crystal & functional & remark & 0 K thermochemical limit for the reaction [eV] \\
\hline
gas-phase ion-pair formation e⁻ + MoCp2Me → MoCpMe⁺ + Cp⁻ + e⁻ & r2SCAN-D4//ωB97X-D3(BJ) & not checked against measurements & 8.35 \\
Br⁻ + Rh channel in DEA to gaseous RhBr & B2GP-PLYP-D3(BJ)//ωB97X-D3(BJ) & not checked against measurements; a ground state's spin is unsure; an atom's spin-orbit lowering may be too small & -0.17 \\